First-principles data

According to r2SCAN, an O atom (bonded to 3 Ga; 3.37 Å from the defect) at an O vacancy with one H 2.1 Å away (charge -1; as H on metal; the missing O was bonded to 3 Ga; the metals nearest to the vacant site are Ga at 1.4 Å, Ga at 1.6 Å, Ga at 2.2 Å, Ga at 3.2 Å and Ga at 3.6 Å) in a-Ga2O3 (remark: not checked against measurements; a learned potential made the glass; metals trap two of the electrons; without the cell's charged background, about 0.2 eV higher per unit of positive charge; with the core hole its sign may differ) has an initial-state O 1s binding-energy shift (relative to its element's mean in the defect-free film) of -0.13 eV and an initial-state O 1s binding-energy shift (relative to the same atom without the defect) of -0.04 eV.
According to r2SCAN, an O atom (bonded to 3 In and 1 Zn; 3.03 Å from the defect) at interstitial H (charge -1; as H on metal; nearest metals In at 1.9 Å, In at 2.1 Å, Zn at 2.7 Å, Zn at 2.9 Å and In at 3.1 Å) in In-Ga-Zn oxide (amorphous, 5:1:6 metal atomic ratio) (remark: not checked against measurements; a learned potential made the glass; usually not the lowest form at this charge; without the cell's charged background, about 0.2 eV higher per unit of positive charge; with the core hole its sign may differ) has an initial-state O 1s binding-energy shift (relative to its element's mean in the defect-free film) of -0.40 eV and an initial-state O 1s binding-energy shift (relative to the same atom without the defect) of -0.07 eV.
According to r2SCAN, an O atom (neighbours In at 2.08 Å (which has 5 O), In at 2.09 Å (5 O), In at 2.24 Å (6 O); 2.63 Å from the defect) at an O vacancy (charge +2; the missing O was bonded to 2 In and 1 Ga; nearest metals Ga at 2.1 Å, In at 2.3 Å, In at 2.4 Å, In at 3.4 Å and In at 3.6 Å) in amorphous indium-gallium oxide (2:1 In:Ga) (remark: not checked against measurements; a learned potential made the glass; without the cell's charged background, about 0.2 eV higher per unit of positive charge; with the core hole its sign may differ) has an initial-state O 1s binding-energy shift (relative to its element's mean in the defect-free film) of -0.03 eV and an initial-state O 1s binding-energy shift (relative to the same atom without the defect) of -0.62 eV.
According to r2SCAN, an O atom (bonded to 2 Ga and 2 Zn; 3.81 Å from the defect) at interstitial H (charge -1; as a hydroxyl; nearest metals Zn at 2.3 Å, Zn at 2.4 Å, Ga at 2.6 Å, Zn at 2.8 Å and Ga at 3.1 Å) in In-Ga-Zn oxide (amorphous, 1:2:1 metal atomic ratio) (remark: not checked against measurements; a learned potential made the glass; metals trap two of the electrons, and in HSE06 such forms are almost never as stable as charge +1; without the cell's charged background, about 0.2 eV higher per unit of positive charge; with the core hole its sign may differ) has an initial-state O 1s binding-energy shift (relative to its element's mean in the defect-free film) of 0.30 eV and an initial-state O 1s binding-energy shift (relative to the same atom without the defect) of 0.02 eV.